Crystal & Symmetry & Theory & Formation enthalpy [eV per atom] & expt. \\
\hline
Mn2Sn2O5 & P-1 & r2SCAN+U+rVV10 & -1.85 & - \\
indium ruthenium molybdenum selenide In$_{2}$RuMoSe$_{6}$ & P1 & r2SCAN+rVV10 & -0.59 & - \\
indium niobium oxide InNb$_{3}$O$_{6}$ & P1 & r2SCAN & -2.39 & - \\
BaMnGa3 & Pm-3m & SCAN & -0.37 & - \\
Ni2ZrGe & P63/mmc & r2SCAN & -0.64 & - \\
SrHgSb$_{2}$O$_{7}$ & Imma & HSE06 & -1.60 & - \\
Na$_{3}$BaCrW$_{2}$ReO$_{12}$ & P2/c & r2SCAN+U & -2.30 & - \\
MgCoTe3 & P21 & r2SCAN+rVV10 & -0.43 & - \\
bismuth copper aluminum sulfide Bi$_{2}$CuAlS$_{5}$ & Pnma & r2SCAN+rVV10 & -0.63 & - \\
K$_{2}$C$_{2}$N$_{8}$·2H$_{2}$O & P2$_{1}$/c & r2SCAN+rVV10 & -0.47 & - \\
lanthanum platinum carbide LaPtC$_{2}$ & Amm2 & r2SCAN & -0.36 & - \\
Cr5ZnN2 & C2/m & r2SCAN & -0.35 & - \\
yttrium tin vanadium sulfide YSnVS$_{5}$ & P2$_{1}$/m & r2SCAN+rVV10 & -1.30 & - \\
Nb$_{2}$MnAl$_{5}$ intermetallic & P$\bar{4}$m2 & r2SCAN & -0.38 & - \\
lithium manganese aluminum oxide Li$_{3}$MnAl$_{3}$O$_{7}$ & R3m & HSE06 & -2.65 & - \\
lanthanum vanadium oxide La$_{3}$V$_{4}$O$_{12}$ & I4/mmm & r2SCAN & -3.16 & - \\
Sr$_{2}$TiGeO$_{6}$ & I4$_{1}$/amd & r2SCAN & -2.97 & - \\
monoclinic Ag2HfIrO5 (silver hafnium iridium oxide) & #12 & r2SCAN & -1.46 & - \\
calcium tin sulfide Ca$_{2}$SnS$_{4}$ & P$\bar{4}$ & r2SCAN+rVV10 & -1.56 & - \\
K$_{2}$VO$_{2}$S & Cmcm & r2SCAN+rVV10 & -2.06 & - \\
B$_{3}$NO$_{6}$ & P1 & r2SCAN & -1.88 & - \\
ZrNbAl intermetallic & P4/nmm & r2SCAN & -0.26 & - \\
barium copper cobalt nitride Ba$_{2}$CuCoN$_{2}$ & P2$_{1}$/c & r2SCAN & -0.52 & - \\
MgB$_{4}$O$_{7}$ & P6$_{1}$22 & r2SCAN+rVV10 & -2.71 & - \\
strontium iridium germanide SrIr$_{5}$Ge$_{3}$ & Pnma & r2SCAN & -0.42 & - \\
SrCaAgF5 & P4/nmm & r2SCAN & -3.44 & - \\
RuSiO$_{5}$ & C2/c & r2SCAN+rVV10 & -1.61 & - \\
strontium manganese oxide SrMn$_{3}$O$_{4}$ & I$\bar{4}$2m & r2SCAN+U & -2.17 & - \\
magnesium tantalum oxide MgTa$_{2}$O$_{5}$ & Cmcm & r2SCAN & -2.77 & - \\
Cu3Co4O7 & R3m & HSE06 & -1.10 & - \\
monoclinic Cu2GeS3 & Cc & r2SCAN & -0.41 & formation enthalpy = -213.7 kJ/mol (298 K, EMF) \\
ZrMoGa$_{3}$ intermetallic & C2/c & PBEsol & -0.32 & - \\